Calculated properties

[r²SCAN+D4] tetragonal Lu2C3Cl2 [I4/mmm, tetragonal]: formation energy from the elements = -0.85 eV per atom
[r²SCAN+rVV10] BaZnO2 [P3121]: formation energy from the elements = -2.31 eV per atom